| Compound | Symmetry | Case | Theory | Result |
|---|---|---|---|---|
| Al4Ag | No. 166 | +2% [11-20] uniaxial strain | EAM (force field) | strain energy 1.390 meV/atom; uniaxial stress (tension positive) 1.216 GPa |
| HfCoGa5 | P4/mmm | - | PET-OMat-S (machine-learned potential) | formation energy per atom -0.35 eV/atom |
| Ge7S2SeTe4 | No. 160 | - | PET-MAD-S 1.6 (machine-learned potential) | formation energy per atom -0.07 eV/atom |
| GeSi7C2 | R3m | at 2 GPa | DFT-r2SCAN | volume 16.1 Å^3/atom |